According to HSE12+SOC, a (110) slab of TiNi2Ga intermetallic (P4/mmm) (film thickness 8.5 Å) has a calculated band gap of 0.00 eV. According to GGA-PBEsol, Br on the O site (BrO) (site 3 of 4) in barium lanthanum copper oxide (Ba2LaCu3O7) (P4mm) (1 out of 28) (remark: doubtful) has a substitutional energy of 2.78 eV. According to WC, InAl2Ga3PAs5 (Cm) has an E_f of -0.36 eV per atom. At the rMS-RPBEl level, a (100)-oriented CaAgAsO4 surface (I-4) (film thickness 13.9 Å) shows an ionization potential of 5.42 eV.